Simulation summary

| compound | symmetry | system | theory | remark | result |
|---|---|---|---|---|---|
| PdAg2F5 | P-1 | neutral Pd vacancy, 32-atom cell | mBEEF | doubtful: the moment doesn't fit the electron count, so bands are partly filled on this k-mesh | M_tot per cell 1.234 μB; max. atomic spin moment ms 0.241 μB |
| NaAlSe2 | C2/c | Sb substituting for Se, 1 in 16 | AM05 | - | M_tot per cell 1 μB; max. atomic spin moment ms 0.619 μB |
| Nb6NiCu | I4/mmm | (100) surface, 9.3 Å film | SevenNet-l3i5 (machine-learned potential) | - | γ_surf 1.71 J m-2 |
| orthorhombic Ga₅P₃As₂(010) surface | Imm2 | 9.8-Å-thick slab | r2SCAN meta-GGA | - | ionization potential 5.43 eV |
| Cu2ZrS3 | C2/m | (110) surface, 10.9 Å film | r2SCAN meta-GGA | - | calculated smallest direct gap 0.956 eV |
| monoclinic barium iridate | C2/c | K atom occupying a Ba lattice site (10-fold site), substitution level 1/6 | r2SCAN meta-GGA | - | density of electronic states g(E) within roughly 0.4 eV on either side of the Fermi level 0.618 states/eV per atom |
| Ni3ZnSi2 | P6/mmm | - | r2SCAN meta-GGA | - | lattice parameter a 4.919 Å; c 3.682 Å |
| monoclinic Ag₈Si | C2/m | - | GFN1-xTB (tight binding) | - | cell volume per atom 18.3 A^3/atom |
| hexagonal CaNi₂Ga | P6₃/mmc | - | vdW-DF3-opt1 | - | density of electronic states g(E) within roughly 0.2 eV on either side of the Fermi level 0.616 states/eV per atom |
| Sc3RuRh2Ga3 | P-62m | (10-10) surface, 6.3 Å film | r2SCAN meta-GGA | - | density of electronic states g(E) within roughly 0.2 eV on either side of the Fermi level 0.603 states/eV per atom |
| hexagonal La₅Pb₃C | P6₃/mcm | - | r2SCAN meta-GGA | - | density of electronic states g(E) within roughly 0.4 eV on either side of the Fermi level 0.727 states/eV per atom |
| cubic Mn₂CoIn | F4̄3m | Zn atom occupying a Co lattice site, substitution level 1/8 | r2SCAN meta-GGA | doubtful | lattice parameter a 6.231 Å; average of the 8 shortest interatomic distances from the doping site 2.742 Å; volume change per atom 1.106 % |
| tetragonal RbAgI₂(100) surface | I4̄m2 | 4.5-Å-thick slab | HSE06 hybrid DFT | - | γ_surf 0.11 J m-2 |
| monoclinic RhSnTe | P2₁/c | - | HISS+SOC | - | calculated smallest direct gap 0.694 eV |
| Hf3N4 | C2/m | Lu substituting for Hf (site 2 of 2), 1 in 12 | DFT (PBEsol) | - | energy of substitution 1.76 eV |
| Mo3PtSe4Te4 | R3m | - | PET-MAD-S 1.6 (machine-learned potential) | - | C44 26.39 GPa; highest Γ-point phonon frequency of the simulation cell 308.7 cm⁻¹; isotropic Poisson ratio (VRH) 0.288; longitudinal sound speed in the polycrystalline material 3.664 km/s; polycrystalline transverse sound velocity 1.998 km/s; Debye temperature from elastic constants 232.0 K |